We ran MN15-L on tetragonal Sr2Rh4Ga3Sn [P-4m2] and found that its mean density of states in a window of roughly ±0.4 eV centred on EF is 0.438 states/eV per atom. We ran HSE06 hybrid DFT on Ti substituting for Sn in L12 Ni3Sn [Pm-3m] (12.5% Ti) and found that its mean density of states in a window of roughly ±0.4 eV centred on EF is 0.427 states/eV per atom. When rhombohedral Zr4SO3H4Br4 [R3m] is calculated with r2SCAN+D3(BJ), the formation energy from the elements is -1.84 eV/atom. When rhombohedral Na2Li2SrP2 [R-3m] is calculated with SCAN+rVV10, the electron effective mass m* is 0.42 m₀.